Calculated properties

## monoclinic Ge4SSe3 (space group Pm), Se(i)^× center, 32-atom cell, from the pure elements
HSE06 results
remark: doubtful: it includes the strain energy of another functional's geometry
E_form: 1.49 eV

## Al3BN2P2 (space group P-4m2), neutral B vacancy, 64-atom cell, from the pure elements
r2SCAN results
E_form: 2.73 eV

## trigonal TiSn2Pt2Se10 (titanium tin platinum selenide) (space group P3m1), Li(i)^× center, 45-atom cell, from the pure elements
r2SCAN results
remark: doubtful: it includes the strain energy of another functional's geometry
E_form: -1.53 eV

## LaN2 (space group I4/mmm), neutral La interstitial, 24-atom cell, La-rich
PBEsol results
E_form: 4.95 eV

## monoclinic Sc2CoSi2 (scandium cobalt silicide) (space group C2/m), V(Sc)^× center (10-fold site), 30-atom cell, from the pure elements
PET-OMat-S (machine-learned potential) results
E_form: 3.39 eV

## monoclinic Cs2KCdF6 (cesium potassium cadmium fluoride) (space group C2/m), V(F)^× center (4-fold site), 30-atom cell, from the pure elements
HSE06 results
remark: doubtful: it includes the strain energy of another functional's geometry
E_form: -0.44 eV

## YSc2AlN4 (space group C2/m), neutral Sc vacancy, 32-atom cell, from the pure elements
PBEsol results
remark: doubtful
E_form: 8.94 eV

## orthorhombic Ti-Nb-Ru compound Ti5NbRu6 (space group Immm), V(Ti)^× center (site 2 of 3), 24-atom cell, from the pure elements
PBEsol results
E_form: 3.46 eV

## rhombohedral MgGa2HfO6 (magnesium gallium hafnium oxide) (space group R3), Cu(i)^× center, 40-atom cell, from the pure elements
MS-PBEl results
remark: doubtful: it includes the strain energy of another functional's geometry
E_form: 5.67 eV

## tetragonal Cu6TaVTe8 (copper tantalum vanadium telluride) (space group P-4m2), Vac(Te)^× center (next to 3 Cu and 1 Ta), 32-atom cell, from the pure elements
PBEsol results
E_form: 3.51 eV

## trigonal InCdGaF6 (indium cadmium gallium fluoride) (space group P312), F(i)^× center, 27-atom cell, from the pure elements
SevenNet-l3i5 (machine-learned potential) results
remark: doubtful
E_form: -2.68 eV

## VCr3 (space group P4/mmm), neutral O interstitial, 32-atom cell, V-rich
PBEsol results
E_form: -1.11 eV

## tetragonal Co-Pt-Ni-Al compound Co2PtNi2Al5 (space group P4mm), V(Al)^× center (next to 4 Co and 4 Ni), 40-atom cell, from the pure elements
r2SCAN results
remark: doubtful
E_form: 3.02 eV

## monoclinic Co-Ni-Ag compound Co4Ni3Ag (space group P2/m), V(Ni)^× center (next to 2 Ag, 7 Co and 3 Ni), 32-atom cell, from the pure elements
PBEsol results
E_form: 1.68 eV

## MnPd5Bi (space group P4/mmm), neutral Mn-on-Pd antisite (10-fold site), 28-atom cell, from the pure elements
OFR2 results
remark: doubtful: it includes the strain energy of another functional's geometry
E_form: 0.50 eV

## monoclinic MgMn2Cl6 (magnesium manganese chloride) (space group C2/m), Cu(i)^× center, 36-atom cell, from the pure elements
BEEF-vdW results
remark: not the ground state; doubtful: it includes the strain energy of another functional's geometry
E_form: 2.36 eV

## Cu2Te (space group Cmcm), neutral Cu vacancy (11-fold site), 36-atom cell, Te-rich
MACE-MPA-0 (machine-learned potential) results
remark: doubtful: it includes the strain energy of another functional's geometry
E_form: 0.50 eV

## trigonal CdZn2S2Te (space group P3m1), Li(i)^× center, 24-atom cell, from the pure elements
HSE06 results
remark: doubtful: it includes the strain energy of another functional's geometry
E_form: 0.53 eV

## trigonal WTi2C2Si (space group P3m1), V(Si)^× center (next to 3 Ti and 3 W), 48-atom cell, from the pure elements
r2SCAN results
E_form: 1.42 eV

## trigonal Cd3Zn3S4Te2 (space group P3m1), V(Te)^× center (site 2 of 2), 36-atom cell, from the pure elements
r2SCAN results
E_form: 3.31 eV

## tetragonal YHfSb (yttrium hafnium antimonide) (space group P4/nmm), Y(Hf)^× center, 24-atom cell, from the pure elements
revTPSS results
remark: doubtful: it includes the strain energy of another functional's geometry
E_form: -0.03 eV

## trigonal GaAl3As4 (gallium aluminum arsenide) (space group P3m1), V(Al)^× center (site 1 of 6), 64-atom cell, from the pure elements
r2SCAN results
E_form: 4.28 eV

## tetragonal CaRuIrSi2 (calcium ruthenium iridium silicide) (space group I-4m2), V(Ir)^× center, 25-atom cell, from the pure elements
r²SCAN+SOC results
E_form: 3.28 eV

## tetragonal CuGaBr4 (copper gallium bromide) (space group I-4), V(Br)^× center, 30-atom cell, from the pure elements
PET-OMat-S (machine-learned potential) results
E_form: 2.51 eV

## tetragonal Y2In3Al3N8 (yttrium indium aluminum nitride) (space group P-4), V(In)^× center (site 1 of 2), 32-atom cell, from the pure elements
MACE-MPA-0 (machine-learned potential) results
E_form: 3.52 eV

## rhombohedral Fe4GaGe3 (iron gallium germanide) (space group R3), V(Ga)^× center, 32-atom cell, from the pure elements
MACE-MPA-0 (machine-learned potential) results
E_form: 1.51 eV

## RbAgInCl6 (space group C2), neutral He interstitial, 27-atom cell, from the pure elements
PET-MAD-S 1.6 (machine-learned potential) results
E_form: 0.18 eV

## tetragonal Ba2Au5Ge3 (barium gold germanide) (space group P-4m2), V(Au)^× center (site 3 of 4), 30-atom cell, from the pure elements
PET-OMat-S (machine-learned potential) results
E_form: 1.04 eV

## triclinic Mg-Cu-Zn compound MgCu2Zn10 (space group P-1), V(Zn)^× center (14-fold site), 26-atom cell, from the pure elements
HSE06 results
remark: doubtful: it includes the strain energy of another functional's geometry
E_form: 0.36 eV

## triclinic Ca3Ga3Si (calcium gallium silicide) (space group P-1), V(Ca)^× center (8-fold site), 28-atom cell, from the pure elements
r2SCAN results
E_form: 2.27 eV

## rhombohedral Sc3C (scandium carbide) (space group R-3m), V(C)^× center, 36-atom cell, Sc-rich
r2SCAN results
E_form: 0.22 eV

## tetragonal Ag-Cu compound AgCu5 (space group P4/mmm), V(Cu)^× center (site 1 of 3), 54-atom cell, Ag-rich
HSE06 results
remark: doubtful: it includes the strain energy of another functional's geometry
E_form: 1.00 eV